Calculated properties

## cubic strontium titanium oxide (Pm$\bar{3}$m, No. 221), -2.4% uniaxial strain along [111]
TPSS results
theoretical minimum vertical band gap: 2.301 eV
measured: unstrained SrTiO3 (cubic perovskite, Pm-3m): smallest direct gap 3.75 eV (Γ-Γ)

## AlGa$_{2}$As$_{3}$ (P3m1, No. 156), -1.6% biaxial strain in the (10-10) plane
PET-OMAD-S (machine-learned potential) results
average volume per atom: 22 Å³ per atom

## MnFePtCo (P4mm)
GGA-PBE results
crystal density: 11.49 g/cm^3
⟨d$_{NN}$⟩: 2.527 angstrom
lattice parameter a: 2.887 angstrom
lattice parameter c: 6.328 angstrom
⟨d$_{NN}$⟩ (Co site, 14-fold coordination): 2.699 angstrom

## ScRuGe2 (Fm-3m)
GGA-PBE results
density of states within about 0.2 eV of the Fermi energy: 0.576 states/eV per atom
avg. Fermi velocity v$_{F}$: 4.140 10⁵ m/s

## 2H-tungsten(IV) selenide, -2.25% biaxial strain in the (0001) plane
GW (G0W0@PBE) results
theoretical bandgap energy: 1.3 eV
measured: WSe2 (P63/mmc): band gap 1.2 eV (n-type)

## MoSnSe$_{4}$ (P3m1, No. 156)
rev-vdW-DF2 results
formation energy per atom: -0.3 eV/atom

## tetragonal hafnium dioxide
PBEsol+U results
remark: doubtful
hole effective mass (harmonic mean over directions): 1.245 m₀

## CsKPtF6 (F-43m)
PET-OMAD-S+D3(BJ) (machine-learned potential) results
remark: without LO-TO splitting
highest Γ-point phonon frequency: 573 cm⁻¹

## 4H-Ge (P63/mmc), +1.5% biaxial strain in the (0001) plane
r²SCAN results
strain energy: 5.618 meV per atom
direction-averaged in-plane stress σ$_{ip}$ (positive for tension): 2.483 GPa

## Al$_{2}$Ge$_{2}$O$_{5}$ (P$\bar{3}$m1, No. 164)
GGA-PBEsol results
theoretical bandgap energy: 0.0 eV

## CSi$_{2}$O$_{6}$ (C222, No. 21)
GGA-PBE results
remark: doubtful: it includes the strain energy of another functional's geometry
formation energy per atom: -2.1 eV/atom

## ZnHg$_{4}$Se$_{5}$ (R3m, No. 160), +1% biaxial strain in the (0001) plane, other dimensions held
BLYP results
strain energy: 2.226 meV per atom
direction-averaged in-plane stress σ$_{ip}$ (positive for tension): 1.129 GPa